{"compound": "tetragonal W₂B(001)/mullite-type Bi₂Al₄O₉(001) interface", "method": "r²SCAN+rVV10", "minimum interfacial distance [Å]": 2.05, "interface dipole potential step ΔV [eV]": 1.47}
{"compound": "CrSi2-type NbGe₂(101̄0)/hexagonal CdS(112̄0) interface", "method": "r²SCAN+rVV10", "minimum interfacial distance [Å]": 2.40, "interface dipole potential step ΔV [eV]": -0.887}
{"compound": "TiO₂(100) (P4₂/mnm)/cubic C(110) interface", "method": "r²SCAN+rVV10", "minimum interfacial distance [Å]": 1.39}
{"compound": "P63/mmc Ti2AlN(0001) on Fm-3m MgO(100)", "method": "r²SCAN+rVV10", "minimum interfacial distance [Å]": 2.42, "interface dipole potential step ΔV [eV]": 2.75}
{"compound": "P6/mmm YCu5(10-10) on F-43m ZnS(110)", "method": "r²SCAN+rVV10", "minimum interfacial distance [Å]": 2.35, "interface dipole potential step ΔV [eV]": -1.02}
{"compound": "tetragonal TaO₂(110)/cubic Ge(100) interface", "method": "r²SCAN+rVV10", "minimum interfacial distance [Å]": 1.94, "interface dipole potential step ΔV [eV]": -0.916}
{"compound": "B1 MgO(100)/tetragonal AgLaOS(001) interface, lattice match 2", "method": "r²SCAN+rVV10", "minimum interfacial distance [Å]": 2.38, "interface dipole potential step ΔV [eV]": -1.06}
{"compound": "orthorhombic perovskite NaMgF₃(010)/orthorhombic SrBi₂Ta₂O₉(100) interface", "method": "r²SCAN+rVV10", "minimum interfacial distance [Å]": 2.01}
{"compound": "tetragonal MoO₂(100)/cubic CaS(100) interface", "method": "r²SCAN+rVV10", "minimum interfacial distance [Å]": 2.31, "interface dipole potential step ΔV [eV]": 1.72}
{"compound": "hexagonal Ti₂InN(0001)/rhombohedral RbLaSe₂(0001) interface", "method": "r²SCAN+rVV10", "minimum interfacial distance [Å]": 3.73, "interface dipole potential step ΔV [eV]": 2.42}
{"compound": "cubic YZn(110)/hexagonal AlN(112̄0) interface", "method": "r²SCAN+rVV10", "minimum interfacial distance [Å]": 2.23, "interface dipole potential step ΔV [eV]": -0.237}
{"compound": "bct In(110)/cubic RbBr(100) interface", "method": "r²SCAN+rVV10", "minimum interfacial distance [Å]": 4.14, "interface dipole potential step ΔV [eV]": 0.635}
{"compound": "cubic V₃Sn(100)/monoclinic Zn₃Mo₂O₉(102̄) interface", "method": "r²SCAN+rVV10", "minimum interfacial distance [Å]": 1.86, "interface dipole potential step ΔV [eV]": -0.964}
{"compound": "hexagonal Ti(0001)/hexagonal MgTe(101̄0) interface, lattice match 2", "method": "r²SCAN+rVV10", "minimum interfacial distance [Å]": 2.85, "interface dipole potential step ΔV [eV]": 0.745}
{"compound": "α-Co₂Si(101)/cubic CuI(111)A interface, lattice match 2", "method": "r²SCAN+rVV10", "minimum interfacial distance [Å]": 2.35, "interface dipole potential step ΔV [eV]": 0.608}
{"compound": "tetragonal Pt₂Si(112)/tetragonal SnO₂(100) interface", "method": "r²SCAN+rVV10", "minimum interfacial distance [Å]": 1.70, "interface dipole potential step ΔV [eV]": -1.13}
{"compound": "R-3m LiPb(01-12) on P-3m1 Cs2PtC2(11-20)", "method": "r²SCAN+rVV10", "minimum interfacial distance [Å]": 2.16, "interface dipole potential step ΔV [eV]": 1.86}
{"compound": "orthorhombic Bi₂GeO₅(100)/cubic C(100) interface", "method": "r²SCAN+rVV10", "minimum interfacial distance [Å]": 1.22}
{"compound": "Fm-3m Al(100) on Pna21 ZnSiN2(010)", "method": "r²SCAN+rVV10", "minimum interfacial distance [Å]": 1.90, "interface dipole potential step ΔV [eV]": 0.192}
{"compound": "TiSi₂(111) (Fddd)/tetragonal SnO₂(110) interface", "method": "r²SCAN+rVV10", "minimum interfacial distance [Å]": 1.72, "interface dipole potential step ΔV [eV]": -1.43}
{"compound": "A15 W(110)/cubic BaSnO₃(110) interface", "method": "r²SCAN+rVV10", "minimum interfacial distance [Å]": 1.85, "interface dipole potential step ΔV [eV]": 0.241}
{"compound": "orthorhombic LaRh(010)/cubic BaSnO₃(100) interface", "method": "r²SCAN+rVV10", "minimum interfacial distance [Å]": 2.70, "interface dipole potential step ΔV [eV]": -0.914}
{"compound": "cubic HfRu(100)/NaCl-type LiH(100) interface", "method": "r²SCAN+rVV10", "minimum interfacial distance [Å]": 1.78, "interface dipole potential step ΔV [eV]": 2.07}
{"compound": "cubic Nb₃Pt(100)/cubic CdF₂(110) interface, lattice match 3", "method": "r²SCAN+rVV10", "minimum interfacial distance [Å]": 2.07, "interface dipole potential step ΔV [eV]": -0.0437}
{"compound": "tetragonal ZnF₂(100)/cubic Si(100) interface, lattice match 2", "method": "r²SCAN+rVV10", "minimum interfacial distance [Å]": 1.67, "interface dipole potential step ΔV [eV]": 0.223}
{"compound": "tetragonal CoSn₂(101)/tetragonal Ba₂ZrO₄(001) interface", "method": "r²SCAN+rVV10", "minimum interfacial distance [Å]": 2.20, "interface dipole potential step ΔV [eV]": 2.64}
{"compound": "tetragonal Zr₂Si(211)/hexagonal WS₂(0001) interface", "method": "r²SCAN+rVV10", "minimum interfacial distance [Å]": 2.26, "interface dipole potential step ΔV [eV]": -0.451}
{"compound": "tetragonal TaMoN(001)/rhombohedral MoS₂(0001) interface", "method": "r²SCAN+rVV10", "minimum interfacial distance [Å]": 2.64, "interface dipole potential step ΔV [eV]": -1.77}
{"compound": "cubic BaNbO₃(111)/rhombohedral CaSnF₆(112̄0) interface, lattice match 2", "method": "r²SCAN+rVV10", "minimum interfacial distance [Å]": 1.99, "interface dipole potential step ΔV [eV]": 0.0547}
{"compound": "B2 SmRh(110)/cubic AlSb(110) interface", "method": "r²SCAN+rVV10", "minimum interfacial distance [Å]": 2.43, "interface dipole potential step ΔV [eV]": -0.913}
{"compound": "cubic VN(100)/B1 MgO(100) interface, lattice match 2", "method": "r²SCAN+rVV10", "minimum interfacial distance [Å]": 2.54, "interface dipole potential step ΔV [eV]": 0.524}
{"compound": "α-Ta(110)/hexagonal BN(0001) interface", "method": "r²SCAN+rVV10", "minimum interfacial distance [Å]": 2.29, "interface dipole potential step ΔV [eV]": 1.53}